| Crystal | Symmetry | lab value | Method | Result |
|---|---|---|---|---|
| LiZr(CO3)(PO4) | P21 | - | r²SCAN shifted to the HSE06 gap | n∞ 1.57; electronic dielectric constant 2.48; n at 589 nm 1.59; birefringence in the long-wavelength limit 0.041; birefringence value (Δn) at λ = 589 nm 0.042; constringence 50 |
| LaSnTe3 | C2/m | - | r²SCAN shifted to the HSE06 gap with spin–orbit coupling | n∞ 3.61; electronic dielectric constant 13.1; n at 589 nm 4.52; birefringence in the long-wavelength limit 0.727; birefringence value (Δn) at λ = 589 nm 0.851; threshold energy for direct absorption of 1 per micrometer 0.97 eV |
| PZO | Cm | PbZrO3 (Pbam): refractive index = 2.18 (at 589 nm, middle principal value), electronic permittivity = 4.8 | r²SCAN shifted to the HSE06 gap | n∞ 2.30; electronic dielectric constant 5.29; n at 589 nm 2.38; birefringence in the long-wavelength limit 0.034; birefringence value (Δn) at λ = 589 nm 0.039; constringence 22 |
| Tl2VCl5 | P4/mmm | - | r²SCAN+U+rVV10 shifted to the HSE06 gap | n∞ 1.95; electronic dielectric constant 3.79; n at 589 nm 2.01; birefringence in the long-wavelength limit 0.032; birefringence value (Δn) at λ = 589 nm 0.049; constringence 21 |
| AgAl5Te8 | P-42m | - | r²SCAN+rVV10 shifted to the HSE06 gap | n∞ 2.73; electronic dielectric constant 7.44; n at 589 nm 3.05; birefringence in the long-wavelength limit 0.036; birefringence value (Δn) at λ = 589 nm 0.048; threshold energy for direct absorption of 1 per micrometer 2.04 eV |
| K2Ca6Si4O15 | P2/c | - | r²SCAN shifted to the HSE06 gap | n∞ 1.68; electronic dielectric constant 2.84; n at 589 nm 1.70; birefringence in the long-wavelength limit 0.007; birefringence value (Δn) at λ = 589 nm 0.007; constringence 62 |
| NaTl3(SeO3)2 | P-3m1 | - | r²SCAN shifted to the HSE06 gap | n∞ 2.02; electronic dielectric constant 4.07; n at 589 nm 2.08; birefringence in the long-wavelength limit 0.018; birefringence value (Δn) at λ = 589 nm 0.007; constringence 21 |
| TiMnRhSi | F-43m | - | r²SCAN shifted to the HSE06 gap | n∞ 4.47; electronic dielectric constant 20.0; n at 589 nm 5.63; threshold energy for direct absorption of 1 per micrometer 1.78 eV; calculated onset energy in excess of the band gap Eg 0.43 eV; threshold energy for direct absorption of 10 per micrometer 2.21 eV |